Simulation summary

Ta_Ga in beta-Ga2O3 (octahedral Ga site, charge +2) was studied in DFT-PBEsol, where its Ta–O distance to the 2 nearest O neighbors equals 1.93 Å, its stretching force constant between tantalum and each of its 2 nearest oxygen atoms equals 15.1 eV/Å², its separation between tantalum and its 3rd closest neighbouring oxygen atom equals 1.96 Å, its k_stretch(Ta–O) for the 3rd nearest O equals 11.4 eV/Å², its distance between Ta and its 4th closest O neighbour equals 2.03 Å and its spring constant along the line from tantalum to the 4th closest oxygen atom equals 7.7 eV/Å².